Simulation summary

PtNiGa2 (P4/mmm, tetragonal) by PBE -> density of states within about 0.2 eV of the Fermi level 0.451 states/eV per atom, mean Fermi velocity 6.544 10⁵ m/s
cadmium selenide, (10-10)-oriented slab, ≈11 Å thick, Se → S substitution at the outermost Se sites by LDA -> mean distance to the nearest neighbour 2.499 Å, height between the outermost atoms 8.607 Å, distance from a replaced site to the nearest atom of the rest of the film 2.382 Å
palladium (Fm-3m, cubic) by PBEsol (remark: doubtful: the average over energy may be far from the value at the Fermi level itself, and can even change the other way) -> density of states within about 0.2 eV of the Fermi level 2.141 states/eV per atom
NiPt (P-6m2, hexagonal), (11-20) surface plane, slab thickness = 9.4 Å by AM05 -> net magnetic moment 0.53 μB/atom